## RuCoNi2Al4 (No. 166), -0.8% biaxial strain in the (0001) plane
DFT (PBE) results
mean density of states in a window of roughly ±0.2 eV centred on E_F: 0.476 states/eV per atom
near-E_F spin polarization: 10.17 %
highest spin magnetic moment among all atomic sites: 0.727 μ_B
E(ε) − E(0): 1.936 meV atom⁻¹
mean in-plane stress (negative in compression): -3.027 GPa

## PdNi3Si4 (No. 6), +2.4% uniaxial strain along [001], other dimensions held
DFT (PBEsol) results
mean density of states in a window of roughly ±0.2 eV centred on E_F: 0.289 states/eV per atom
E(ε) − E(0): 5.757 meV atom⁻¹
uniaxial tensile stress (negative in compression): 5.894 GPa